First-principles data

With r²SCAN, we obtain for Y2Ga3 (Fdd2) an ε2^inter(0.5 eV) of 67, an ε2^inter(0.75 eV) of 34, an ε2^inter(1 eV) of 32, an ε2^inter(1.25 eV) of 30, an ε2^inter(1.5 eV) of 29 and an ε2^inter(2 eV) of 21.

With r2SCAN+U, we obtain for CoSiO3 (Pbca) an energy above the convex hull of 6 meV/atom and a D_calc of 4.21 g/cc. Measurements on it find a density of 4.222 g/cm³ (orthopyroxene).

Calculations on In₃Pt₂RhY₃ (#189) with r²SCAN yield an average volume per atom of 21.5 Å^3/atom.

With r2SCAN+rVV10, we obtain for C12H24S4 (P21) a me* of 8.10 m₀.

With r²SCAN, we obtain for B19 CdAu (#51) (remark: metallic, and in good metals electrons carry most of the heat) an electronic thermal conductivity from the Wiedemann–Franz law at 300 K of 99 W/m·K, a B/G ratio of 5.76, a longitudinal speed of sound of 3.06 km/s, a transverse sound velocity of 1.15 km/s, a mean sound speed of 1.30 km/s, a Debye characteristic temperature of 146 K and a theoretical minimum κL of 0.42 W/m·K.

Calculations on SnGa₄Rh₅ (#123) with r²SCAN yield a CIELAB lightness of 74, an a* (CIELAB colour) of -2, a CIELAB b* of 0.00 and a chroma C* of 2.

With r²SCAN, we obtain for GaInSc₆ (#123) an unscreened Drude plasma frequency ħω_p of 2.66 eV, an energy of the lowest-lying plasmon of 13.25 eV, a Q_LSP (−ε′/ε″) at 633 nm of 0.40, an absorptance averaged over the solar spectrum in the opaque limit of 44 %, a visible light transmittance of a 10 nm film of 37 % and an energy width ΔE of the hyperbolic window of 0.00 eV.

Calculations on AlGa₂Ru₃ (#65) with r²SCAN yield an absolute value of eQV_zz/h at the aluminum nucleus of 1.03 MHz and a max. NQR freq. (Al) of 0.309 MHz.

Calculations on SnInAgSc (#47) with r²SCAN yield an average net Bader charge per Sc atom of 1.43 e, an average net Bader charge per Ag atom of -0.55 e, an average net Bader charge per In atom of -0.20 e and an average net Bader charge per Sn atom of -0.68 e.

With r²SCAN, we obtain for PtIr₂NiLa₆ (#146) a position of the reflectivity dip of 540 nm and a reflectance at the dip minimum of 44 %.

With r²SCAN, we obtain for MnTi₂Si₂ (#127) an electric field gradient Vzz at Ti of -1.17 ×10²¹ V/m², a quadrupole asymmetry parameter for titanium of 0.48, an absolute value of eQV_zz/h at the titanium nucleus of 7.00 MHz, a max. NQR freq. (Ti) of 1.46 MHz, an electric field gradient Vzz at Mn of 0.30 ×10²¹ V/m² and a quadrupole asymmetry parameter for manganese of 0.00.

Calculations on Cu₂Bi₂LaO₄S₂ (#139) with r2SCAN+rVV10 yield a mean La Bader volume of 17.4 Å³, a mean Bi Bader volume of 19.9 Å³, a mean Cu Bader volume of 12.2 Å³, a mean O Bader volume of 13.5 Å³ and a mean S Bader volume of 23.2 Å³.

With r2SCAN+rVV10, we obtain for RbCsSiTeSeS (#12) an electron effective mass mn* (density of states) of 1.3 m₀, an effective conduction band density of states (300 K) of 3.5e+19 per cm³, a splitting between the lowest and second-lowest conduction bands of 0.40 eV, a mh of 1.4 m₀, a mdh* of 1.4 m₀ and a hole effective density of states (Nv) at 300 K of 4e+19 per cm³.

Calculations on Nb₂ScGe₂ (#127) with r²SCAN yield an orbital-resolved DOS at EF for Sc 3d (eV⁻¹ per Sc atom) of 0.35, an orbital-resolved DOS at EF for Nb 4d (eV⁻¹ per Nb atom) of 0.69, an orbital-resolved DOS at EF for Ge 4s (eV⁻¹ per Ge atom) of 0.007 and an orbital-resolved DOS at EF for Ge 4p (eV⁻¹ per Ge atom) of 0.058.

Calculations on AlIr₄Sc₅ (#123) with r²SCAN yield an unscreened Drude plasma frequency ħω_p of 3.57 eV, a minimum unscreened ħω_p over polarizations of 3.19 eV, an energy of the lowest-lying plasmon of 13.29 eV, a Q_LSP (−ε′/ε″) at 633 nm of 0.39, an absorptance averaged over the solar spectrum in the opaque limit of 42 % and a visible light transmittance of a 10 nm film of 32 %.

With r²SCAN, we obtain for double perovskite MoZnBa₂O₆ an electric field gradient Vzz at Ba of 0.00 ×10²¹ V/m², an electric field gradient Vzz at Zn of 0.00 ×10²¹ V/m², an electric field gradient Vzz at Mo of 0.00 ×10²¹ V/m², an electric field gradient Vzz at O of 2.98 ×10²¹ V/m², a quadrupole asymmetry parameter for oxygen of 0.00 and an absolute value of eQV_zz/h at the oxygen nucleus of 1.84 MHz.